Relaxed structures from a DFT study of Sn at the Σ3 (111)[1-10] symmetric tilt grain boundary in fcc Rh

They can include metastable forms and reference structures, such as a clean host or a free molecule. Learned potentials proposed many of the starting structures, and made any amorphous part.

A periodic cell (Rh143Sn), relaxed in r2SCAN with the first 12 atoms held:
144
Lattice="8.0623 4.6548 0 -8.0623 4.6548 0 0 0 26.3366" pbc="T T T"
Rh -0.672 1.163 0
Rh 2.016 1.164 0
Rh -4.703 3.491 0
Rh -2.016 3.491 0
Rh 0.672 3.491 0
Rh 3.359 3.491 0
Rh 6.047 3.491 0
Rh -3.359 5.818 0
Rh -0.672 5.818 0
Rh 2.016 5.818 0
Rh 4.703 5.818 0
Rh 0.672 8.146 0
Rh 0.671 0.388 2.197
Rh -3.36 2.715 2.197
Rh -0.673 2.715 2.197
Rh 2.015 2.716 2.197
Rh 4.703 2.715 2.196
Rh -4.703 5.043 2.196
Rh -2.017 5.043 2.196
Rh 0.671 5.043 2.197
Rh 3.359 5.043 2.197
Rh 6.046 5.042 2.197
Rh -0.673 7.37 2.197
Rh 2.015 7.37 2.197
Rh -2.017 1.939 4.38
Rh 0.669 1.94 4.38
Rh 3.358 1.939 4.382
Rh -6.049 4.267 4.383
Rh -3.361 4.268 4.382
Rh -0.673 4.266 4.383
Rh 2.013 4.267 4.38
Rh 4.701 4.268 4.383
Rh 7.39 4.267 4.381
Rh -2.018 6.594 4.382
Rh 0.671 6.595 4.381
Rh 3.358 6.593 4.38
Rh -0.674 1.164 6.575
Rh 2.014 1.163 6.572
Rh -4.705 3.492 6.572
Rh -2.017 3.491 6.572
Rh 0.671 3.491 6.578
Rh 3.358 3.491 6.572
Rh 6.044 3.491 6.572
Rh -3.361 5.819 6.579
Rh -0.674 5.818 6.572
Rh 2.014 5.818 6.575
Rh 4.701 5.819 6.578
Rh 0.67 8.146 6.578
Rh 0.672 0.392 8.771
Rh -3.362 2.702 8.754
Rh -0.679 2.716 8.771
Rh 2.002 2.722 8.754
Rh 4.702 2.717 8.77
Rh -4.705 5.043 8.77
Rh -2.016 5.043 8.77
Rh 0.668 5.047 8.771
Rh 3.355 5.039 8.771
Rh 6.047 5.039 8.771
Rh -0.662 7.377 8.753
Rh 2.019 7.37 8.771
Rh 3.337 1.951 10.934
Rh -3.362 4.244 10.934
Rh -1.998 6.606 10.932
Rh -2.019 1.936 10.958
Rh 0.666 1.942 10.958
Rh -6.049 4.267 10.96
Rh -0.675 4.267 10.96
Rh 2.009 4.268 10.958
Rh 4.7 4.266 10.96
Rh 7.392 4.268 10.958
Rh 0.672 6.597 10.959
Rh 3.357 6.59 10.958
Rh -0.676 1.163 13.169
Rh 1.974 1.154 13.169
Rh -4.734 3.462 13.169
Rh -1.993 3.461 13.169
Rh 0.672 3.487 13.169
Rh 3.343 3.528 13.169
Rh 6.054 3.527 13.168
Sn -3.363 5.818 13.169
Rh -0.638 5.809 13.168
Rh 2.012 5.818 13.169
Rh 4.698 5.824 13.169
Rh 0.663 8.142 13.169
Rh -2.018 1.936 15.379
Rh 0.667 1.943 15.379
Rh 3.337 1.951 15.405
Rh -3.362 4.244 15.404
Rh -6.049 4.267 15.378
Rh -0.674 4.268 15.377
Rh 2.01 4.269 15.379
Rh 4.701 4.267 15.377
Rh 7.392 4.268 15.379
Rh -1.998 6.606 15.404
Rh 0.673 6.598 15.379
Rh 3.358 6.59 15.379
Rh 0.672 0.392 17.566
Rh -3.362 2.701 17.584
Rh -0.679 2.716 17.566
Rh 2.001 2.722 17.584
Rh 4.701 2.716 17.567
Rh -4.706 5.042 17.568
Rh -2.017 5.043 17.567
Rh 0.667 5.047 17.567
Rh 3.355 5.039 17.566
Rh 6.047 5.038 17.567
Rh -0.662 7.377 17.584
Rh 2.018 7.37 17.566
Rh -0.674 1.164 19.762
Rh 2.014 1.163 19.765
Rh -4.705 3.492 19.765
Rh -2.017 3.492 19.765
Rh 0.67 3.491 19.759
Rh 3.358 3.491 19.765
Rh 6.044 3.491 19.765
Rh -3.361 5.819 19.758
Rh -0.674 5.818 19.765
Rh 2.014 5.819 19.762
Rh 4.701 5.819 19.759
Rh 0.669 8.146 19.759
Rh -2.017 1.939 21.956
Rh 0.671 1.941 21.956
Rh 3.359 1.94 21.955
Rh -6.048 4.267 21.954
Rh -3.36 4.268 21.955
Rh -0.672 4.267 21.954
Rh 2.014 4.268 21.956
Rh 4.702 4.268 21.954
Rh 7.391 4.267 21.956
Rh -2.017 6.594 21.955
Rh 0.672 6.595 21.956
Rh 3.359 6.594 21.956
Rh 0.671 0.388 24.139
Rh -3.361 2.715 24.139
Rh -0.673 2.715 24.14
Rh 2.014 2.715 24.139
Rh 4.702 2.714 24.141
Rh -4.704 5.043 24.141
Rh -2.017 5.043 24.14
Rh 0.67 5.043 24.14
Rh 3.358 5.042 24.139
Rh 6.045 5.042 24.139
Rh -0.673 7.37 24.14
Rh 2.014 7.37 24.139

A periodic cell (Rh143Sn), relaxed in r2SCAN with the first 12 atoms held:
144
Lattice="8.0623 4.6548 0 -8.0623 4.6548 0 0 0 26.3366" pbc="T T T"
Rh -0.672 1.163 0
Rh 2.016 1.164 0
Rh -4.703 3.491 0
Rh -2.016 3.491 0
Rh 0.672 3.491 0
Rh 3.359 3.491 0
Rh 6.047 3.491 0
Rh -3.359 5.818 0
Rh -0.672 5.818 0
Rh 2.016 5.818 0
Rh 4.703 5.818 0
Rh 0.672 8.146 0
Rh 0.672 0.388 2.197
Rh -3.36 2.715 2.196
Rh -0.673 2.714 2.196
Rh 2.014 2.716 2.196
Rh 4.703 2.715 2.197
Rh -4.705 5.042 2.199
Rh -2.016 5.043 2.197
Rh 0.672 5.042 2.199
Rh 3.358 5.043 2.197
Rh 6.046 5.044 2.199
Rh -0.673 7.37 2.197
Rh 2.015 7.371 2.197
Rh -2.018 1.94 4.386
Rh 0.67 1.94 4.382
Rh 3.357 1.939 4.379
Rh -6.049 4.266 4.386
Rh -3.362 4.267 4.379
Rh -0.673 4.266 4.379
Rh 2.014 4.266 4.386
Rh 4.701 4.268 4.379
Rh 7.388 4.267 4.379
Rh -2.018 6.594 4.383
Rh 0.67 6.593 4.379
Rh 3.358 6.594 4.382
Rh -0.672 1.159 6.579
Rh 2.016 1.168 6.579
Rh -4.7 3.492 6.579
Rh -2.018 3.479 6.562
Rh 0.664 3.492 6.58
Rh 3.346 3.497 6.562
Rh 6.045 3.491 6.574
Rh -3.361 5.818 6.573
Rh -0.674 5.819 6.573
Rh 2.01 5.822 6.579
Rh 4.699 5.813 6.58
Rh 0.681 8.152 6.561
Rh 4.68 2.728 8.742
Rh -2.017 5.019 8.742
Rh -0.652 7.383 8.741
Rh 0.676 0.391 8.775
Rh -3.36 2.709 8.776
Rh -0.675 2.71 8.775
Rh 2.008 2.72 8.776
Rh -4.703 5.044 8.78
Rh 0.668 5.045 8.78
Rh 3.352 5.045 8.775
Rh 6.045 5.04 8.78
Rh 2.019 7.375 8.775
Rh -2.019 1.94 10.973
Rh 0.669 1.939 10.97
Rh 3.323 1.94 10.971
Rh -3.378 4.238 10.971
Rh -0.659 4.237 10.971
Rh -6.051 4.266 10.972
Rh 2.013 4.266 10.973
Rh 4.683 4.296 10.971
Rh 7.404 4.296 10.97
Sn -2.019 6.594 10.983
Rh 0.702 6.593 10.97
Rh 3.356 6.595 10.97
Rh -0.675 1.166 13.18
Rh 2.008 1.163 13.18
Rh -4.709 3.488 13.18
Rh -2.021 3.491 13.179
Rh 0.67 3.488 13.18
Rh 3.355 3.489 13.179
Rh 6.043 3.522 13.211
Rh -3.392 5.801 13.212
Rh -0.649 5.803 13.211
Rh 2.015 5.817 13.18
Rh 4.698 5.821 13.18
Rh 0.667 8.145 13.179
Rh -2.017 1.94 15.382
Rh 0.671 1.941 15.383
Rh 3.354 1.944 15.389
Rh -6.048 4.268 15.383
Rh -3.36 4.263 15.389
Rh -0.675 4.263 15.389
Rh 2.014 4.268 15.382
Rh 4.696 4.268 15.389
Rh 7.394 4.269 15.388
Rh -2.017 6.595 15.377
Rh 0.674 6.599 15.388
Rh 3.358 6.595 15.383
Rh 0.67 0.389 17.569
Rh -3.362 2.715 17.569
Rh -0.673 2.715 17.569
Rh 2.013 2.716 17.569
Rh 4.701 2.716 17.569
Rh -4.707 5.042 17.57
Rh -2.018 5.043 17.569
Rh 0.671 5.042 17.57
Rh 3.357 5.044 17.569
Rh 6.045 5.044 17.57
Rh -0.674 7.37 17.568
Rh 2.014 7.37 17.569
Rh -0.673 1.164 19.762
Rh 2.014 1.164 19.763
Rh -4.704 3.491 19.763
Rh -2.017 3.491 19.762
Rh 0.67 3.491 19.762
Rh 3.358 3.492 19.762
Rh 6.045 3.491 19.762
Rh -3.361 5.819 19.762
Rh -0.674 5.819 19.762
Rh 2.014 5.819 19.762
Rh 4.701 5.819 19.762
Rh 0.671 8.146 19.762
Rh -2.016 1.94 21.955
Rh 0.671 1.94 21.954
Rh 3.359 1.94 21.956
Rh -6.047 4.268 21.955
Rh -3.359 4.268 21.956
Rh -0.673 4.268 21.956
Rh 2.015 4.268 21.955
Rh 4.702 4.267 21.956
Rh 7.39 4.267 21.956
Rh -2.016 6.595 21.955
Rh 0.671 6.595 21.956
Rh 3.359 6.595 21.954
Rh 0.671 0.388 24.14
Rh -3.361 2.715 24.14
Rh -0.673 2.715 24.139
Rh 2.014 2.715 24.14
Rh 4.702 2.715 24.14
Rh -4.704 5.043 24.14
Rh -2.017 5.043 24.14
Rh 0.671 5.042 24.14
Rh 3.358 5.043 24.139
Rh 6.046 5.043 24.14
Rh -0.673 7.37 24.139
Rh 2.014 7.37 24.14

A slab (Rh143Sn, net moment 6.2 μB), relaxed in r2SCAN with the first 12 atoms held:
144
Lattice="8.0623 4.6548 0 -8.0623 4.6548 0 0 0 37.06" pbc="T T F"
Rh -0.671 1.163 19.633
Rh -4.702 3.491 19.633
Rh -2.015 3.491 19.633
Rh 0.672 3.491 19.633
Rh 3.36 3.491 19.633
Rh 6.047 3.491 19.633
Rh -6.046 5.818 19.633
Rh -3.359 5.818 19.633
Rh -0.671 5.818 19.633
Rh 2.016 5.818 19.633
Rh 4.704 5.818 19.633
Rh 0.672 8.146 19.633
Rh -0.678 1.16 6.509
Rh 2.01 1.16 6.509
Rh -4.709 3.487 6.509
Rh -2.022 3.487 6.509
Rh 0.666 3.487 6.509
Rh 3.353 3.487 6.509
Rh 6.041 3.487 6.509
Rh -3.365 5.814 6.509
Rh -0.678 5.814 6.509
Rh 2.01 5.814 6.509
Rh 4.697 5.814 6.509
Rh 0.666 8.142 6.509
Rh -2.019 1.937 8.662
Rh 0.669 1.937 8.662
Rh 3.356 1.937 8.662
Rh -6.05 4.264 8.662
Rh -3.363 4.264 8.662
Rh -0.675 4.264 8.662
Rh 2.013 4.264 8.662
Rh 4.7 4.265 8.662
Rh 7.387 4.265 8.662
Rh -2.019 6.592 8.662
Rh 0.669 6.592 8.662
Rh 3.356 6.592 8.662
Rh 0.668 0.385 10.841
Rh -3.363 2.712 10.841
Rh -0.676 2.713 10.841
Rh 2.012 2.713 10.841
Rh 4.699 2.712 10.84
Rh -4.707 5.04 10.84
Rh -2.019 5.04 10.84
Rh 0.668 5.04 10.84
Rh 3.355 5.04 10.841
Rh 6.043 5.04 10.84
Rh -0.676 7.367 10.84
Rh 2.012 7.367 10.841
Rh -0.675 1.161 13.046
Rh 2.012 1.161 13.046
Rh -4.706 3.489 13.046
Rh -2.019 3.489 13.046
Rh 0.669 3.489 13.046
Rh 3.356 3.489 13.046
Rh 6.043 3.489 13.046
Rh -3.363 5.816 13.046
Rh -0.675 5.816 13.046
Rh 2.012 5.816 13.046
Rh 4.7 5.816 13.046
Rh 0.668 8.143 13.046
Rh -2.018 1.937 15.243
Rh 0.67 1.938 15.243
Rh 3.357 1.938 15.243
Rh -6.049 4.265 15.243
Rh -3.361 4.265 15.243
Rh -0.674 4.265 15.243
Rh 2.013 4.265 15.243
Rh 4.701 4.265 15.243
Rh 7.388 4.265 15.243
Rh -2.018 6.592 15.242
Rh 0.669 6.593 15.243
Rh 3.357 6.592 15.243
Rh 0.671 0.387 17.431
Rh -3.36 2.715 17.432
Rh -0.672 2.715 17.431
Rh 2.015 2.714 17.432
Rh -4.704 5.042 17.431
Rh -2.016 5.042 17.431
Rh 0.671 5.042 17.431
Rh 3.359 5.042 17.431
Rh 6.046 5.042 17.431
Rh -3.36 7.369 17.431
Rh -0.673 7.369 17.431
Rh 2.015 7.369 17.432
Rh 0.673 0.388 21.834
Rh -3.358 2.716 21.833
Rh -0.671 2.716 21.833
Rh 2.017 2.716 21.833
Rh -4.704 5.042 21.838
Rh -2.014 5.044 21.837
Rh 0.675 5.041 21.837
Rh 3.36 5.043 21.833
Rh 6.048 5.045 21.837
Rh -3.357 7.37 21.837
Rh -0.672 7.37 21.837
Rh 2.017 7.37 21.833
Rh -2.016 1.943 24.028
Rh 0.672 1.939 24.02
Rh -6.05 4.264 24.028
Rh -3.36 4.269 24.022
Rh -0.671 4.269 24.022
Rh 2.019 4.264 24.028
Rh 4.706 4.266 24.022
Rh 7.388 4.266 24.022
Rh -4.702 6.592 24.022
Rh -2.015 6.594 24.031
Rh 0.671 6.592 24.022
Rh 3.359 6.594 24.02
Rh -0.67 1.156 26.227
Rh 2.017 1.168 26.227
Rh -4.698 3.489 26.227
Rh -2.017 3.48 26.212
Rh 0.663 3.49 26.227
Rh 3.35 3.494 26.212
Rh 6.045 3.49 26.238
Rh -3.36 5.817 26.239
Rh -0.673 5.817 26.238
Rh 2.011 5.823 26.227
Rh 4.698 5.811 26.227
Rh 0.679 8.149 26.212
Rh -3.355 2.715 28.401
Rh -0.678 2.715 28.401
Rh 2.018 2.718 28.401
Rh -7.39 5.036 28.401
Rh -4.704 5.041 28.413
Rh 0.671 5.042 28.414
Rh 3.356 5.037 28.401
Rh 6.046 5.042 28.414
Rh -2.017 5.051 28.421
Rh -3.352 7.364 28.421
Rh -0.681 7.364 28.42
Rh 2.011 7.373 28.401
Rh -2.019 1.945 30.561
Rh 0.669 1.937 30.565
Rh 3.318 1.928 30.573
Rh -3.389 4.236 30.573
Rh -0.648 4.235 30.572
Rh -6.057 4.26 30.56
Rh 2.019 4.26 30.561
Rh 4.688 4.303 30.572
Rh 7.398 4.302 30.572
Rh 0.706 6.583 30.572
Rh 3.356 6.593 30.565
Sn -2.019 6.592 30.92
